Simulation summary

transition-state theory on optB88-vdW//r2SCAN+rVV10 (no better than guessing on published processes) predicts that the initial uptake of tetrakis(ethylmethylamido)hafnium after the inhibitor (dimethylamino)trimethylsilane (100 Pa; a layer with a one-molecule gap in each cell wherever it stays) on bare Cu(111) versus amorphous SiO2 with 4.1 OH per nm² (precursor at 10 Pa) (remark: r2SCAN+rVV10 missed its lab check on sticking probabilities; first steps on ideal surfaces, not a film's selectivity; one patch of a glass that a learned potential made; the slab has a lower form; this approach missed its lab check on selectivity; uptake on Cu(111) may be too high; uptake on SiO2 is rough) has a log10 of the uptake rate on Cu(111) over that on SiO2 (150 °C) of 3.9 and a log10 of the uptake rate on Cu(111) over that on SiO2 (250 °C) of 5.4.